Computed values

formula; symmetry; method; result
YMgSb2; P4/nmm; r2SCAN+rVV10; formation energy -0.79 eV/atom
TiNb6Pt; Amm2; DFT (r2SCAN); "V_zz at the Pt nucleus -6.08 ×10²¹ V/m²; asymmetry parameter η of the Pt EFG tensor 0.77"
MnCoRh4Ga2; P4/mmm; DFT (r2SCAN); "number of 3d electrons per manganese atom in filled states 5.5; DOS-weighted average of E − E_F over occupied Mn 3d states -2.67 eV; number of 3d electrons per cobalt atom in filled states 7.5; DOS-weighted average of E − E_F over occupied Co 3d states -3.10 eV; number of 4d electrons per rhodium atom in filled states 8.4; DOS-weighted average of E − E_F over occupied Rh 4d states -2.76 eV"
NbCrSi; P-62m; r2SCAN+SOC; "MAE/V -0.092 MJ/m³; magnetic anisotropy ΔE -0.025 meV per magnetic atom"